Calculated properties

* Ba2Pd3AuSn4 (P-4m2), neutral B interstitial, 30-atom cell: HSE06 D(E) averaged from about 0.4 eV below to about 0.4 eV above E_F 0.408 states/eV per atom
* CuSc2Si3 (No. 69), Zn on the Cu site, site fraction 1/6: r2SCAN-L D(E) averaged from about 0.4 eV below to about 0.4 eV above E_F 0.334 states/eV per atom